clean (100)-oriented tungsten surface, one impact of a neutral 8 eV He atom, incident along the normal, on a line that passes 1.27 Å from W at the top and 1.01 Å from W 1.5 Å below the top, slab at 0 K
functional: r2SCAN molecular dynamics
remark: not checked against measurements; the error in the total energy is over a tenth of the energy lost; one trajectory, not a mean
He kinetic energy after reflection: 7.53 eV
E_out/E_in for reflected He: 94.2 %